Benchmark for Hg3ZnS2Cl4 (P63mc)

Band gap
- calculated, r²SCAN: 2.80 eV
- measured: 2.65 eV (optical gap, hexagonal)